Crystal  Space group  Method  G [GPa]  Young modulus [GPa]
K3TlNbO3F3  R3c  r2SCAN+rVV10  15  40